formula  case  method  remark  result
amorphous In$_2$O$_3$ (a-In$_2$O$_3$)  In atom (bonded to 6 O at 2.15 to 2.38 Å) (the higher in coupling of 2 such), quenched sample no. 5, free of defects  LAK on r2SCAN geometries  such values missed their lab check, which had only other elements; a learned potential made the glass  indium-115 quadrupolar coupling C_Q 161 MHz
amorphous oxide with a metal composition of In:Ga:Zn = 10:1:1  In atom (bonded to 6 O; 3.84 Å from the defect) at an O vacancy with one H 2.7 Å away (charge -1; as H on metal; the missing O was bonded to 3 In; the metals nearest to the vacant site are Ga at 1.6 Å, In at 2.1 Å, In at 2.1 Å, In at 2.2 Å and In at 3.9 Å)  DFT-r2SCAN  such values missed their lab check, which had only other elements; a learned potential made the glass; it may ionize in a larger cell; metals trap two of the electrons, and in HSE06 such forms are almost never as stable as charge +1  indium-115 quadrupolar coupling C_Q 174 MHz; asymmetry parameter of the nuclear quadrupole interaction 0.62
amorphous indium-gallium oxide (3:1 In:Ga)  In atom (bonded to 6 O; 2.76 Å from the defect) at interstitial H (charge -1; as a hydroxyl; nearest metals Ga at 2.7 Å, Ga at 2.7 Å, In at 2.8 Å, In at 2.8 Å and Ga at 3.2 Å)  DFT-r2SCAN  such values missed their lab check, which had only other elements; a learned potential made the glass; metals trap two of the electrons, and in HSE06 such forms are almost never as stable as charge +1; includes a lasting rearrangement of the glass  indium-115 quadrupolar coupling C_Q -196 MHz; asymmetry parameter of the nuclear quadrupole interaction 0.32
amorphous oxide with a metal composition of In:Ga:Zn = 5:1:6  In atom (bonded to 6 O; 3.73 Å from the defect) at an O vacancy (charge +2; the missing O was bonded to 3 In; nearest metals In at 2.1 Å, In at 2.3 Å, In at 2.4 Å, In at 3.0 Å and In at 3.2 Å)  HSE06 on r2SCAN geometries  such values missed their lab check, which had only other elements; a learned potential made the glass  indium-115 quadrupolar coupling C_Q -335 MHz